First-principles data

When Mg2ZnN2 (I4/mmm) (+2% axial strain along [100] at fixed cross-section) is calculated with vdW-DF-C09, the computed direct band gap is 0.408 eV. We ran evGW0@r2SCAN on K2HgSe (Fm-3m) and found that its computed E_g is 2.91 eV.